monoclinic HfO2 (space group P21/c), Sc on Hf's site next to Y on Hf's site, charge -1, spin 1/2, about C1 symmetry, nucleus: O with 2 Hf at 2.02 to 2.04 Å and 1 Y at 2.29 Å, 2.7 Å from the atom with the most spin | DD-PBE0 on HSE06 geometries (remark: this charge is never the stable one) | ¹⁷O Fermi contact term: -8.83 MHz | ¹⁷O anisotropic hfi parameter (A∥ − a)/2: -10.7 MHz | ¹⁷O quadrupolar coupling constant CQ: 1.82 MHz | spin density integrated over the atom's Voronoi cell: 0.063 electrons
alpha-Al2O3 (space group R-3c), Ge on Al's site next to Mg on Al's site, charge +1, spin 1/2, about C1 symmetry, nucleus: O with 3 Al at 1.85 to 2.22 Å and 1 Mg at 2.01 Å, with the most spin | r2SCAN on HSE06 geometries (remark: HSE06, which gave the structure, may spread the hole too far; in a test radical the isotropic part was over 25% off the all-electron value) | ¹⁷O Fermi contact term: -66.0 MHz | ¹⁷O anisotropic hfi parameter (A∥ − a)/2: -85.5 MHz
monoclinic ZrO2 (space group P21/c), Ta on Zr's site next to interstitial O, charge 0, spin 1/2, about C1 symmetry, nucleus: O with 3 Zr at 2.06 to 2.12 Å, 4.4 Å from the atom with the most spin | HSE06 hybrid DFT (remark: this charge is never the stable one) | ¹⁷O Fermi contact term: -5.37 MHz | ¹⁷O anisotropic hfi parameter (A∥ − a)/2: -2.99 MHz | ¹⁷O quadrupolar coupling constant CQ: -0.83 MHz | asymmetry of the EFG tensor: 0.75 | spin density integrated over the atom's Voronoi cell: 0.016 electrons | PAW-sphere s spin population of the atom: 0.001 electrons